Simulation summary

At the r2SCAN+rVV10 shifted to the HSE06 gap level, K₃La₃USe₈ [No. 166] shows a theoretical onset above band gap of 0.05 eV, an onset of direct absorption at 10 per μm of 4.01 eV, a direct absorption at 589 nm of 0.00 per μm and an efficiency of an ideal solar cell 0.5 μm thick by direct absorption of 3.4 %.
At the r2SCAN level, LaYbAl3O7 [P21] shows a plasma frequency of 0.63 eV, a rms Fermi velocity of 1.27 ×10⁵ m/s, a resistivity times mean free path of 369 ×10⁻¹⁶ Ω m², a lowest plasma frequency of 0.60 eV, a highest plasma frequency of 0.66 eV and a resistivity times mean free path along best axis of 350 ×10⁻¹⁶ Ω m².
According to r2SCAN+rVV10, C<sub>6</sub>H<sub>4</sub>Br<sub>2</sub> [P2<sub>1</sub>/c] has a theoretical band gap of 3.95 eV.
According to r2SCAN, Ni6CuB2 [Immm] has an electrons per atom (filled shells, Ni 3d) of 8.8, a band centre from the Fermi level (filled shells, Ni 3d) of -2.02 eV, an electrons per atom (filled shells, Cu 3d) of 9.7, a band centre from the Fermi level (filled shells, Cu 3d) of -3.10 eV, an electrons per atom (filled shells, B 2p) of 2.8 and a band centre from the Fermi level (filled shells, B 2p) of -5.20 eV.
At the HSE06 level, Fr4OsO4 [I4/m] shows a sizes of the largest moments within atomic spheres (Os) of 0.86 μB and a sizes of the largest moments within atomic spheres (O) of 0.13 μB.
According to r2SCAN, Ba<sub>2</sub>YPt<sub>4</sub>Sn<sub>3</sub> intermetallic [P-4m2] has a resistivity times mean free path along worst axis of 48.4 ×10⁻¹⁶ Ω m².
At the r2SCAN shifted to the HSE06 gap level, potassium copper palladium fluoride (KCuPdF<sub>6</sub>) [P2] shows a refractive index at long wavelengths of 1.59, an electronic permittivity of 2.53, a refractive index at 589 nm of 1.73, a birefringence at long wavelengths of 0.123, a birefringence at 589 nm of 0.362 and an onset of direct absorption at 1 per μm of 2.10 eV.
According to r2SCAN shifted to the HSE06 gap, Ra4NpN5 [I4] has a theoretical onset above band gap of 0.85 eV, an onset of direct absorption at 10 per μm of 2.74 eV, a direct absorption at 589 nm of 0.56 per μm and an efficiency of an ideal solar cell 0.5 μm thick by direct absorption of 10.9 %.